C17H15CdNO6 (C2/c) was studied in r2SCAN+rVV10, where its formation energy equals -0.33 eV/atom.